Calculated properties

When the gas-phase electron-impact dissociative ionization e + B2(OH)4 → B(OH)2⁺ + B(OH)2 + 2e (parent molecule: tetrahydroxydiboron) is calculated with CCSD(T)//ωB97X-D3(BJ) (remark: not checked against measurements), the thermodynamic threshold energy at 0 K is 11.20 eV.
When ion-pair production in the gas phase (e + SiBr2I2 → SiBr2I⁺ + I⁻ + e) is calculated with B2GP-PLYP-D3(BJ)//ωB97X-D3(BJ) (remark: not checked against measurements), the thermodynamic threshold energy at 0 K is 7.40 eV.
When the gas-phase electron-impact dissociative ionization LuBr3 + e⁻ → Br⁺ + LuBr2 + 2e⁻ is calculated with B2GP-PLYP-D3(BJ)//ωB97X-D3(BJ) (remark: not checked against measurements), the thermodynamic threshold energy at 0 K is 16.21 eV.
When the gas-phase dissociative electron attachment e⁻ + SnCl3(NEt2) → SnCl2(NEt2)⁻ + Cl is calculated with ωB97M-V//ωB97X-D3(BJ) (remark: not checked against measurements), the thermodynamic threshold energy at 0 K is 0.27 eV.
We ran CCSD(T)//ωB97X-D3(BJ) on the gas-phase dissociative electron attachment e⁻ + tBuI → tBu⁻ + I (parent molecule: tert-butyl iodide) (remark: not checked against measurements) and found that its thermodynamic threshold energy at 0 K is 2.31 eV.
We ran r²SCAN-D4//ωB97X-D3(BJ) on the TiClI + Cl⁻ channel of DEA to gaseous TiCl2I (remark: not checked against measurements) and found that its thermodynamic threshold energy at 0 K is 1.07 eV.
We ran r²SCAN-D4//ωB97X-D3(BJ) on the gas-phase dissociative electron attachment e⁻ + GeMe3(NHMe) → GeMe2(NHMe)⁻ + CH3 (remark: not checked against measurements) and found that its thermodynamic threshold energy at 0 K is 1.85 eV.
We ran B2GP-PLYP-D3(BJ)//ωB97X-D3(BJ) on the gas-phase ion-pair formation e⁻ + Ru(CO)4(NCMe) → Ru(CO)3(NCMe)⁻ + CO⁺ + e⁻ (NCMe: acetonitrile) (remark: not checked against measurements) and found that its thermodynamic threshold energy at 0 K is 14.34 eV.
We ran r²SCAN-D4//ωB97X-D3(BJ) on the gas-phase dissociative electron attachment e⁻ + IrO3 → IrO2 + O⁻ (remark: not checked against measurements) and found that its thermodynamic threshold energy at 0 K is 3.57 eV.
When the gas-phase electron-impact dissociative ionization e + SiCl2(NH3) → SiCl2⁺ + NH3 + 2e is calculated with CCSD(T)//ωB97X-D3(BJ) (remark: not checked against measurements), the thermodynamic threshold energy at 0 K is 10.46 eV.
We ran PBE0-D3(BJ)//ωB97X-D3(BJ) on the gas-phase dissociative electron attachment e⁻ + HfF3(NH3) → HfF3⁻ + NH3 (remark: not checked against measurements) and found that its thermodynamic threshold energy at 0 K is -0.24 eV.
When the gas-phase dissociative electron attachment e⁻ + Ru(EtCp)Me(CO) → Ru(EtCp)(CO) + CH3⁻ is calculated with PBE0-D3(BJ)//ωB97X-D3(BJ) (remark: not checked against measurements), the thermodynamic threshold energy at 0 K is 2.54 eV.
We ran PBE0-D3(BJ)//ωB97X-D3(BJ) on the gas-phase electron-impact dissociative ionization SiCl(OH)3 + e⁻ → OH⁺ + SiCl(OH)2 + 2e⁻ (remark: not checked against measurements) and found that its thermodynamic threshold energy at 0 K is 18.47 eV.
When the gas-phase electron-impact dissociative ionization OsO2 + e⁻ → O⁺ + OsO + 2e⁻ is calculated with B2GP-PLYP-D3(BJ)//ωB97X-D3(BJ) (remark: not checked against measurements; a ground state's spin is unsure; lacks the spin-orbit correction), the thermodynamic threshold energy at 0 K is 20.34 eV.
When the gas-phase dissociative electron attachment e⁻ + nBuSH → nBu + SH⁻ (parent molecule: 1-butanethiol) is calculated with ωB97M-V//ωB97X-D3(BJ) (remark: not checked against measurements), the thermodynamic threshold energy at 0 K is 0.89 eV.
We ran r²SCAN-D4//ωB97X-D3(BJ) on the Ta(NH2)3⁺ + NH2⁻ channel in the electron-impact ion-pair dissociation of gas-phase Ta(NH2)4 (remark: not checked against measurements) and found that its thermodynamic threshold energy at 0 K is 8.73 eV.
When the gas-phase dissociative ionization e⁻ + HfCp2Me → HfCp2 + CH3⁺ + 2 e⁻ is calculated with r²SCAN-D4//ωB97X-D3(BJ) (remark: not checked against measurements; a ground state's spin is unsure), the thermodynamic threshold energy at 0 K is 13.15 eV.
We ran PBE0-D3(BJ)//ωB97X-D3(BJ) on the gas-phase DI channel e⁻ + RuH2 → 2e⁻ + RuH⁺ + H (remark: not checked against measurements; a ground state's spin is unsure) and found that its thermodynamic threshold energy at 0 K is 10.77 eV.
We ran r²SCAN-D4//ωB97X-D3(BJ) on ion-pair production in the gas phase (e + WCl5(AsH3) → WCl4(AsH3)⁺ + Cl⁻ + e) (remark: not checked against measurements) and found that its thermodynamic threshold energy at 0 K is 6.80 eV.
When the gas-phase ion-pair formation e⁻ + AlH2(vinyl) → AlH(vinyl)⁺ + H⁻ + e⁻ is calculated with CCSD(T)//ωB97X-D3(BJ) (remark: not checked against measurements), the thermodynamic threshold energy at 0 K is 9.57 eV.
We ran ωB97M-V//ωB97X-D3(BJ) on the dissociative attachment process e + GaOCl → O + GaCl⁻ in the gas phase (remark: not checked against measurements) and found that its thermodynamic threshold energy at 0 K is 2.73 eV.
We ran ωB97M-V//ωB97X-D3(BJ) on gas-phase dissociative attachment (e + Ge(SiCl3)Cl3 → SiCl3⁻ + GeCl3) (remark: not checked against measurements) and found that its thermodynamic threshold energy at 0 K is -0.10 eV.
We ran B2GP-PLYP-D3(BJ)//ωB97X-D3(BJ) on the gas-phase dissociative electron attachment e⁻ + TiCl(NMe2) → TiCl + NMe2⁻ (remark: not checked against measurements) and found that its thermodynamic threshold energy at 0 K is 3.17 eV.
We ran ωB97M-V//ωB97X-D3(BJ) on the gas-phase dissociative electron attachment e⁻ + GaH3(CO) → GaH2(CO)⁻ + H (remark: not checked against measurements) and found that its thermodynamic threshold energy at 0 K is 2.12 eV.
When the gas-phase ion-pair formation e⁻ + AsH(OH) → AsH⁺ + OH⁻ + e⁻ is calculated with B2GP-PLYP-D3(BJ)//ωB97X-D3(BJ) (remark: not checked against measurements), the thermodynamic threshold energy at 0 K is 10.99 eV.
When the gas-phase ion-pair formation e⁻ + TaCl4(NSi2H6) → TaCl4⁻ + NSi2H6⁺ (rearranged) + e⁻ is calculated with r²SCAN-D4//ωB97X-D3(BJ) (remark: not checked against measurements; a ground state's spin is unsure), the thermodynamic threshold energy at 0 K is 8.09 eV.
When In(O2CH)⁻ formation through loss of neutral O2CH in DEA to gaseous In(O2CH)2 is calculated with r²SCAN-D4//ωB97X-D3(BJ) (remark: not checked against measurements), the thermodynamic threshold energy at 0 K is 1.71 eV.
We ran ωB97M-V//ωB97X-D3(BJ) on the IrOCl3 + Cl⁻ channel of DEA to gaseous IrOCl4 (remark: not checked against measurements) and found that its thermodynamic threshold energy at 0 K is -2.28 eV.
We ran B2GP-PLYP-D3(BJ)//ωB97X-D3(BJ) on the gas-phase reaction e + BS → S⁺ + B + 2e (remark: not checked against measurements) and found that its thermodynamic threshold energy at 0 K is 15.99 eV.
When CuCl⁻ formation through loss of neutral NH2 in DEA to gaseous CuCl(NH2) is calculated with PBE0-D3(BJ)//ωB97X-D3(BJ) (remark: not checked against measurements; the double hybrid and the other functionals disagree), the thermodynamic threshold energy at 0 K is 1.03 eV.
We ran ωB97M-V//ωB97X-D3(BJ) on the gas-phase dissociative ionization e⁻ + SiMe3(NEt2) → SiMe2(NEt2)⁺ + CH3 + 2 e⁻ (remark: not checked against measurements) and found that its thermodynamic threshold energy at 0 K is 9.14 eV.
When ion-pair dissociation of gaseous VCl into V⁺ and Cl⁻ by electron impact is calculated with B2GP-PLYP-D3(BJ)//ωB97X-D3(BJ) (remark: not checked against measurements), the thermodynamic threshold energy at 0 K is 7.35 eV.